Computed values

Task: estimate the r2SCAN result for cobalt palladium phosphide (CoPd5P) in P4/mmm.
Answer: calculated electronic band gap 0.00 eV